First-principles data

formula  symmetry  case  observed  functional  remark  result
monoclinic zinc antimonate (ZnSb₂O₆)  C2/m, #12  at 5 GPa  ZnSb2O6 (ordonezite, P42/mnm) at ambient pressure: density = 6.64 g/cm³  HSE06  -  length of lattice vector a 9.810 angstrom; cell parameter along the b axis 3.785 angstrom; lattice parameter c 6.426 angstrom; mass density 6.333 g/cm3; mean NN distance 1.917 angstrom; shortest bond length from Zn to its first coordination sphere 1.986 angstrom
tetragonal La₂NBi  P4/nmm, #129  -  -  HSE06  -  calculated energy band gap 0.00 eV
triclinic PN₂Cl₅  P1, #1  -  -  r2SCAN+D3(BJ)  doubtful  reciprocal of the direction-averaged inverse hole effective mass 5.182 m0
tetragonal cobalt distannide (CoSn₂)  I4/mcm, #140  -2.25% uniaxial strain along [001], other dimensions held  -  rVV10  -  density of states within about 0.2 eV of the Fermi energy 0.465 states/eV per atom